First-principles data

## Si(100)(2×1)-Cl, one Cl atop each dimer atom, etch step (*Ge)2(*GeCl)SiCl + HCl(g) → (*Ge)2SiCl2 + *GeHCl (HCl breaking the Si-Ge dimer bond; Ge in place of three of the site's Si neighbours), simulation cell with a 1.18 nm² cross-section parallel to the surface
transition-state theory on ωB97M-V//r²SCAN+rVV10 results
remark: r2SCAN+rVV10 missed its lab check on barriers
log10 of the reaction rate per free site (s⁻¹) from the gas at 1 Torr and 25 °C: -27.2
log10 of the reaction rate per free site (s⁻¹) from the gas at 1 Torr and 250 °C: -14.4
log10 of the reaction rate per free site (s⁻¹) from the gas at 1 Torr and 600 °C: -7.5
log10 of the rate coefficient in s⁻¹ for crossing the activation barrier from the adsorbed state, 25 °C: -20.7
log10 of the rate coefficient in s⁻¹ for crossing the activation barrier from the adsorbed state, 250 °C: -7.0

## α-cristobalite SiO2(101) surface with a single-silanol density of 4.9 nm⁻², reaction O-Mo(NtBu)2(NMe2)* + H2O → O-Mo(NtBu)(NHtBu)(NMe2)(OH)* (addition across a double bond; following O-H* + Mo(NtBu)2(NMe2)2 → O-Mo(NtBu)2(NMe2)* + HNMe2; the grafted Mo is bonded to one O of the surface), cell cross-section 1.63 nm² parallel to the surface
transition-state theory on RPBE//r²SCAN+rVV10 results
remark: not checked against measurements
log10 of the reaction rate per free site in s⁻¹ from the gas at 1 Torr and 100 °C: -18.5
log10 of the reaction rate per free site in s⁻¹ from the gas at 1 Torr and 200 °C: -14.2
log10 of the reaction rate per free site in s⁻¹ from the gas at 1 Torr and 300 °C: -11.3
log10 of the reaction rate per free site in s⁻¹ from the gas at 1 Torr and 400 °C: -9.3